DFT results

crystal, space group, case, method, result
Ba2SnTiO6, Amm2, uniaxially strained by +3% along [010], GGA-PBEsol, total energy per atom referenced to zero strain 7.583 meV/atom; uniaxial stress σ (positive in tension) 6.043 GPa
KCaCO3F, P-6m2, under biaxial strain of +2% in the (0001) plane, vdW-DF-cx, computed minimum direct band gap 4.530 eV